Computed values

r²SCAN ΔSCF gives a Zn atom (neighbours O at 1.84, 1.85 and 1.93 Å; nearest metal In at 2.95 Å; 3.83 Å from the defect) at interstitial H (charge +1; as a hydroxyl; nearest metals In at 2.6 Å, In at 2.6 Å, Zn at 3.7 Å, Zn at 3.7 Å and Zn at 3.8 Å) in amorphous InGaZnO4 of low density (4.75 g/cm³) (remark: not checked against measurements; a learned potential made the glass; without the cell's charged background, about 0.2 eV higher per unit of positive charge) a Zn 2p core-level shift (CLS) from the mean Zn binding energy in the pristine film of 0.70 eV.